Compound  Case  Functional  Aluminum–arsenic separation along the bond to the leaving group [Å]
initial intermediate of Al-As bond oxidation by Br$_{2}$ in the AlAs cluster Al(OH)$_{2}$(H$_{2}$O)-AsH$_{2}$ in water  3 further explicit waters, etchant at 1 mol/L, multistep oxidation; at this point: with the bond whole and no new group other than water on the metal after the oxidant has split  B3LYP-D4/C-PCM  2.703